Computed values

Crystal, Symmetry, Case, Functional, Remark, Result
adsorbed SiH4 on Rh(111) with preadsorbed Si at 9.9 atoms/nm², -, 1.01 nm² cell, r²SCAN+rVV10//rev-vdW-DF2, the same calculation in rev-vdW-DF2 missed its lab check on clean surfaces; the slab's lower magnetic state isn't used, ΔE_ads (negative for stable adsorption) -0.25 eV
a-InGaZnO4 model prepared by cooling at 270 K/ps, -, "Zn atom (bonded to 4 O; 3.61 Å from the defect) at an O vacancy holding one H (charge -1; as H on metal; the missing O was bonded to 1 In, 1 Ga and 2 Zn; nearest metals Zn at 1.7 Å, Zn at 1.8 Å, Ga at 1.8 Å, In at 2.6 Å and Zn at 3.3 Å)", LAK on r²SCAN geometries, "such values missed their lab check; a learned potential made the glass; it may ionize in a larger cell; metals trap two of the electrons, and in HSE06 such forms are almost never as stable as charge +1", ⁶⁷Zn C_Q 19.5 MHz
an O vacancy near the interface of amorphous HfO2 on amorphous InGaZn4O7, -, "2.9 Å into the amorphous InGaZn4O7 from interface 2, total charge 0, reaction: the O vacancy + H2 → 2 H on its cations", r²SCAN+rVV10 + transition-state theory with a kT/h prefactor, one path at one site in one model; not checked against measurements, common logarithm of the zero-point-corrected back-reaction rate in s⁻¹ at 125 °C -4.1; common logarithm of the zero-point-corrected back-reaction rate in s⁻¹ at 400 °C 3.1
otherwise H-passivated Si(001)-(2×1) surface, -, "band of the antisymmetric Si-H stretch of SiH2 bonded to Ge and Si (one mode per cell) at the reacting site after the step Si2H6(g) → Si2H5* + H* (at the two atoms of one dimer (bare Si and bare Ge)), 2.4 nm² cell", rev-vdW-DF2, not checked against measurements; the product may have lower forms, "infrared intensity I_⊥ (per cell, field perpendicular to the surface plane) 11 km/mol"
Al3Ta (tantalum trialuminide), I4/mmm, "Al_{i}, Al-Al dumbbell on Al's site, oriented about ⟨001⟩, D022 structure", DFT-r2SCAN, -, relaxation volume in a 108-site supercell 18.8 Å^3
"SiH4(ads) → SiH3(ads) + H(ads) on CoSi2(111) (Si termination, Si precoverage 16.1 nm⁻²)", -, 1.12 nm² cell, optB88-vdW//rev-vdW-DF2, the same calculation in rev-vdW-DF2 missed its lab check on clean surfaces' barriers; the clean surface's value is doubtful; it binds differently on the clean surface, "ΔΔE_TS (covered − clean, each vs. gas phase) 0.70 eV"
"trisilylamine adsorbed on bare NiSi(010), in the setting Pnma, whose b is the shortest axis", -, "coverage 0.89 per nm², reacted: split into Si3NH7 (on Ni and Si), H (on Si) and H (on Ni), 2 Si-H bonds opened", rev-vdW-DF2, "not checked against measurements; the thin slab distorts; the surface is metastable, as it has a lower form; other products may be lower", "ΔE_ads, reactive, from the gas phase (exothermic < 0) -2.49 eV"
"SiF2(ads) on Si-terminated WSi2(112), tetragonal phase", -, -, detailed balance with unit sticking on RPBE//rev-vdW-DF2, the same calculation in rev-vdW-DF2 missed its lab check on binding energies, log10(k_d/s⁻¹) for desorption at 200 °C 3.2; log10(k_d/s⁻¹) for desorption at 300 °C 5.6; log10(k_d/s⁻¹) for desorption at 400 °C 7.2
Si-terminated CaF2-type NiSi2(111) with a single Ni atom adsorbed per surface supercell, -, "cut with its top layer 0.78 Å above the next (Ni) layer, 151 Å² surface cell", r²SCAN + Boltzmann transport, this method missed its lab check on pure metals, "degree of diffuse electron scattering, 1 - p (0 when purely specular) 0.538; excess resistivity × film thickness per surface, thick-film limit 16.30 μΩ cm nm; diffuse surface scattering cross section per defect 6.4 Å²; excess ρ·t over the clean surface for a normalized defect density of 1 nm⁻² 1.94 μΩ cm nm"
amorphous SiO2 with 4.1×10¹⁴ OH/cm², -, "reaction O-H* + Hf(NMe2)4 → O-Hf(NMe2)3* + HNMe2 (Hf(NMe2)4 = tetrakis(dimethylamido)hafnium) at a full inhibitor layer of CF3COOH (bound by CF3COOH + OH* → C2O2F3* + H2O; 3.4 per nm²), less one molecule per cell,, 1.45 nm² cell", rev-vdW-DF2//r²SCAN+rVV10, "not checked against measurements; from a constrained structure, not a true saddle; one patch of a glass that a learned potential made; the slab has a lower form", apparent activation energy relative to the separated reactants -0.06 eV; activation barrier from the adsorbed state 0.53 eV
gas-phase dissociative ionization e⁻ + SiHMe(OEt) → SiH(OEt) + CH3⁺ + 2 e⁻, -, -, PBE0-D3(BJ)//ωB97X-D3(BJ), not checked against measurements, thermodynamic threshold (T = 0 K) 12.37 eV
"o-HfO2 (Pca2₁, polar) with 1.56% of O sites vacant and uncompensated", -, "(001) film at -2% biaxial strain, Hf32O63 cell, uniform polarization reversal through the tetragonal structure", DFT-r2SCAN, the same calculation in r2SCAN+rVV10 missed its lab check; real films switch at far lower fields, "intrinsic coercive field from the maximum slope of the switching path, forward 19.8 MV/cm; ideal coercive field from the steepest point of the switching energy profile, backward 19.9 MV/cm"
In2O3 in the amorphous state, -, "O atom (bonded to 4 In at 2.06 to 2.37 Å), defect-free, quenched sample 3", r²SCAN with semicore states, "such values missed their lab check; a learned potential made the glass; the sign means little, as η is near 1", ¹⁷O QCC (C_Q) 3.14 MHz
Ag on Mo's site in free-standing monolayer 2H-MoS2, -, -, DFT-HSE06, "a lower bound, as the guest's own compounds aren't counted; not checked against measurements", formation energy at q = 0 under molybdenum-rich conditions with face-centered cubic silver as the Ag source 7.56 eV; formation energy at q = 0 under sulfur-rich conditions with face-centered cubic silver as the Ag source 4.64 eV
P substituting for Al at the coincidence interface of Al3Sc(111) with O-terminated α-quartz SiO2(0001), -, "one solute atom per 0.87 nm², matched at 3:4 surface cells, rotated by 30°, SiO2 strained by 1.7% and 1.7%", DFT-PBEsol, "the same calculation in r2SCAN missed its lab check; an idealized interface, with no sites tried inside the SiO2; the partner has distorted; a lower structure may exist; the conductor would break within itself first; the fracture surfaces are metastable; the bare oxygen-rich face may have a lower form", "Rice-Wang embrittlement energy per solute atom, signed negative for embrittlers and positive for cohesion enhancers, solute ending up on the Al3Sc fracture surface 0.25 eV"
reaction Ti(CH3CH(CH3)O)4(g) + 1/2 [AlI3]2(g) + 7/2 H2(g) → TiAl(s) + 4 CH3CH(CH3)OH(g) + 3 HI(g), -, -, ωB97M-V with measured sublimation enthalpies and rev-vdW-DF2's formation energy of the solid, this method missed its lab check, "change in enthalpy on reaction, ΔH, at 298 K 6.06 eV"
gaseous RhFCl⁺, -, "triplet, cation of: chlorofluororhodium", ωB97X-D3(BJ), a ground state's spin is unsure, Hirshfeld partial charge on rhodium 1.01 e; Hirshfeld partial charge on fluorine -0.14 e; Hirshfeld partial charge on chlorine 0.12 e; net Hirshfeld spin population at the Rh site 1.23; net Hirshfeld spin population at the F site 0.26; net Hirshfeld spin population at the Cl site 0.52
C substituting for Si at the (131) twin boundary in C54 TiSi2, -, "2.74 solute atoms per nm², with a the shortest axis and c the longest", DFT-r2SCAN, -, "minimum C–Si separation 1.81 Å; minimum C–Ti separation 2.08 Å; net atomic charge of the C solute from Bader analysis -2.44 e; segregation-induced normal expansion of the grain boundary, relative to the undecorated boundary 0.02 Å"
anatase TiO2 supercell of 16 formula units with 1 La and 1 Ta substituting for Ti, -, "lowest arrangement found, stress-free, space group C2, the ideal anatase cell's axes a ≤ b", DFT (LDA), not checked against measurements; includes local shifts around the defects, mean polar displacement Δ_Ti along a 0.012 Å; average polar displacement of Ti along b 0.012 Å; average c-axis polar displacement of titanium atoms 0.000 Å
gas-phase dissociative ionization e⁻ + NtBu → tBu⁺ + N + 2 e⁻, -, parent molecule: tert-butylnitrene, B2GP-PLYP-D3(BJ)//ωB97X-D3(BJ), not checked against measurements, thermodynamic threshold (T = 0 K) 9.68 eV
gas-phase dissociative ionization e⁻ + AlBr3(PMe3) → AlBr3 + PMe3⁺ + 2 e⁻, -, -, B2GP-PLYP-D3(BJ)//ωB97X-D3(BJ), not checked against measurements, thermodynamic threshold (T = 0 K) 9.37 eV
a single Cu adatom on one layer of pseudomorphic W on Ta(110), -, -, r²SCAN+rVV10, the added element's arrangement is assumed, "shortest distance to an W atom at the transition state of the lowest-barrier hop 2.47 Å; h_TS of the easiest hop (zero at the clean surface's outermost atom) 1.91 Å; Bader charge in the transition state (TS) of the easiest hop -0.24 e; abs(μ_spin) on the adatom (Hirshfeld, easiest-hop saddle) 0.00 Bohr magnetons"
near-interface V_N in a pseudomorphic Al0.25Ga0.75N/GaN(0001) heterostructure, -, "6.2 Å into the GaN from interface 2, the N face, (000-1), of GaN against Al0.25Ga0.75N, at a site bonded to 4 Ga", DFT-HSE06, one site in one model; a metastable level; this method missed its lab check, "(+2/+1) charge transition level above the VBM of Al0.25Ga0.75N 0.57 eV; E_C − E_t (+2/+1, Al0.25Ga0.75N) 3.14 eV"
amorphous oxide of In and Zn in the atomic ratio 1:3, -, "Zn atom (bonded to 4 O; 3.80 Å from the defect) at an O vacancy (charge 0; the missing O was bonded to 1 In and 3 Zn; nearest metals Zn at 1.7 Å, In at 1.9 Å, Zn at 2.1 Å, Zn at 2.4 Å and Zn at 3.2 Å)", HSE06 on r²SCAN geometries, "such values missed their lab check; a learned potential made the glass; it may ionize in a larger cell; the sign means little, as η is near 1", ⁶⁷Zn C_Q 14.6 MHz
solid Ga2(mmp)2Cl4, -, "molecular crystal, space group P21/c, 2 formula units per primitive cell", rev-vdW-DF2, -, dens. 1.797 g/cc; unique-axis lattice constant 13.757 Å; lowest zone-center optical phonon frequency 32 cm^-1
BeO, P63mc, "inversion domain boundary of the type IDB* on (10-10), under 2% compressive biaxial strain in the plane", PBEsol on r²SCAN geometries, not checked against measurements, planar fault energy 293 mJ/m²
bare α-Al2O3(0001), -, "Ta atom (in C8H24N4Ta; bonded to 4 N, and to O of the surface) of reacted Ta(NMe2)5 (split into C8H24N4Ta (on Al and O) and C2H6N (on Al)), coverage 0.73 per nm²", PBEsol ΔSCF on r²SCAN+rVV10 geometries, "not checked against measurements; other products may be lower; less sure, as electrons probably drifted into a level that the hole pulls down; less sure for a transition metal in a compound", core-level Ta 4f7/2 binding-energy shift (relative to Ta bonded to 5 N in gaseous Ta(NMe2)5) 1.56 eV
gaseous TiCp(OMe)3, -, name: (cyclopentadienyl)trimethoxotitanium, B2GP-PLYP-D3(BJ)//ωB97X-D3(BJ), not checked against measurements, vertical ionization energy 8.55 eV; adiabatic ionization energy 7.88 eV; adiabatic electron affinity EA_ad 0.29 eV; VDE of the anion 0.91 eV
"hydroxyl-terminated β-Ga2O3(010), 5.8 terminal OH and 5.8 bridging OH per nm²", -, "reaction OH* + EtSH → SEt* + H2O (surface group's replacement), 1.37 nm² cell", transition-state theory on ωB97M-V//r²SCAN+rVV10, not checked against measurements; the products lie above the transition state, log10 of the rate coefficient in s⁻¹ for crossing the barrier out of the adsorbed state at 300 °C 9.0; log10 of the rate coefficient in s⁻¹ for crossing the barrier out of the adsorbed state at 400 °C 9.6
free-standing (-111) slab of monoclinic (P21/c) HfO2 with 6 cation layers, -, "bare, doped with 1 Ti for Hf per 44 Å² cell, dopants in the outermost cation layer", r²SCAN+rVV10, this method missed its lab check, segregation energy ΔE_seg with respect to the slab's middle layers (negative values favour segregation) -0.275 eV per Ti
a (101) superlattice of rutile TiO2 and SnO2, -, "2 and 1 cation planes in turn, stress-free, space group P21/c, the ideal rutile cell's axes", DFT (LDA), the same calculation in r2SCAN+rVV10 missed its lab check; the rutile cell can't hold a distortion that may lower it; undoped rutile TiO2 comes out much too soft, a-axis soft-mode frequency 160 cm^-1; soft phonon frequency for polarization along b 122 cm^-1; soft TO mode frequency for E ∥ c 119 cm^-1; ratio of the soft-mode dielectric strength to the ionic permittivity along a 0.43; relative weight of the soft mode in the phonon part of the permittivity (E ∥ b) 0.59; relative contribution of the soft mode to the lattice dielectric constant along c 0.10
SiC (silicon carbide), P63mc, "one Si atom replacing one C atom at the (4,2)-type single Shockley SF on (0001), 6H polytype, Zhdanov numbers counted towards the Si face, charge 0", HSE06 on r²SCAN geometries, not checked against measurements, "ΔE_seg (site adjacent to the fault plane, nearest position, negative = segregation favored) 0.000 eV"